{"formula": "TaPd4Au4", "sg": "I4/mmm", "xc": "r2SCAN meta-GGA", "Ta–Pd nearest-neighbor distance [angstrom]": 2.74, "Pd–Au nearest-neighbor distance [angstrom]": 2.79}
{"formula": "ZnAg2LaF8", "sg": "P-1", "xc": "r2SCAN meta-GGA", "Zn–F nearest-neighbor distance [angstrom]": 1.95, "Ag–F nearest-neighbor distance [angstrom]": 2.18, "La–F nearest-neighbor distance [angstrom]": 2.38}
{"formula": "GaTa4Ge", "sg": "P4/mcc", "xc": "r2SCAN meta-GGA", "Ga–Ga nearest-neighbor distance [angstrom]": 2.58, "Ge–Ge nearest-neighbor distance [angstrom]": 2.58, "Ta–Ge nearest-neighbor distance [angstrom]": 2.68}
{"formula": "Al3FeSr", "sg": "Pm-3m", "xc": "r2SCAN meta-GGA", "Fe–Al nearest-neighbor distance [angstrom]": 2.31, "Sr–Al nearest-neighbor distance [angstrom]": 3.27}
{"formula": "Zn5Zr3", "sg": "Cmmm", "xc": "r2SCAN meta-GGA", "Zr–Zn nearest-neighbor distance [angstrom]": 2.74, "Zn–Zn nearest-neighbor distance [angstrom]": 2.84}
{"formula": "In2Ag2Sr", "sg": "Pnma", "xc": "r2SCAN meta-GGA", "Ag–In nearest-neighbor distance [angstrom]": 2.76, "Sr–Ag nearest-neighbor distance [angstrom]": 3.29}
{"formula": "PbTlCsF4", "sg": "I4mm", "xc": "r2SCAN meta-GGA", "Pb–F nearest-neighbor distance [angstrom]": 2.27, "Tl–F nearest-neighbor distance [angstrom]": 2.45, "Cs–F nearest-neighbor distance [angstrom]": 2.79}
{"formula": "TiCu9", "sg": "C2/m", "xc": "r2SCAN meta-GGA", "Cu–Cu nearest-neighbor distance [angstrom]": 2.52, "Ti–Cu nearest-neighbor distance [angstrom]": 2.56}